Computed values

Formula & Symmetry & System & experimental value & Theory & Remark & Result \\
\hline
Ni3Ag3Sn2 & Pmm2 & - & - & r²SCAN & - & average DOS within approximately ±0.2 eV of the Fermi level 0.553 states/eV per atom \\
tetragonal Li₄BaSe₂I₂ & P4/mmm, no. 123 & - & - & PBE+SOC & doubtful: it includes the strain energy of another functional's geometry & heat of formation -1.36 eV/atom \\
delta-Ni₂Al₃ & - & - & - & PET-OMAD-S (machine-learned potential) & - & mean atomic volume 13.5 Å3/atom \\
trigonal HgZnSSe & P3m1, no. 156 & -3.6% (10-10) biaxial strain & - & PBE+D3(BJ) & - & calculated band gap 0.00 eV \\
tetragonal Ag₂Cu₂SeTe & P4mm, no. 99 & - & - & r²SCAN & - & volumetric mass density 8.036 g cm⁻³; mean distance to the closest neighbouring atom 2.684 Å; cell length a 4.262 Å; c 6.250 Å; mean bond length between the Ag site and its 9 nearest neighbours 2.903 Å \\
orthorhombic CdAl₂Bi₂ & Cmmm, no. 65 & - & - & MACE-MPA-0 (machine-learned potential) & - & mean atomic volume 27.6 Å3/atom \\
monoclinic Pt₄SiSn₃ & Pm, no. 6 & - & - & r²SCAN & - & heat of formation -0.54 eV/atom \\
CuGaAsBr & I212121 & -2.25% uniaxial strain along [100], other dimensions held & - & PBE & - & mean distance to the closest neighbouring atom 2.430 Å; shortest Cu–neighbor distance in the first coordination shell 2.346 Å; maximum first-shell bond length around copper 2.608 Å \\
wurtzite AlN & - & uniaxial ε_[0001] = +2%, ε⊥ = 0 & unstrained AlN (2H, P63mc): band gap 6.2 eV (direct) & GW (G0W0@PBEsol) & - & calculated band gap 5.64 eV \\
orthorhombic SnSi₂O₆ & C222, no. 21 & - & - & PW91 & - & electron effective mass 0.71 mₑ \\
monoclinic MgCd₂ZnTe₄ & Cm, no. 8 & - & - & PBE & - & directionally averaged hole effective mass (harmonic mean) 0.216 mₑ \\
hexagonal Cu₂SSe & P-6m2, no. 187 & at 12 GPa & - & PBE & - & cell length a 3.794 Å; c 16.20 Å; volumetric mass density 5.875 g cm⁻³; mean distance to the closest neighbouring atom 2.230 Å; shortest Cu–neighbor distance in the first coordination shell 2.190 Å; maximum first-shell bond length around copper 2.363 Å \\